{"compound": "AgLiK₂Se₂", "space_group": "P4̄m2", "method": "HSE06 hybrid DFT", "remark": "doubtful: it includes the strain energy of another functional's geometry", "alloy formation enthalpy from the P4/nmm parent compounds KAgSe and KLiSe [meV per atom]": -4.304}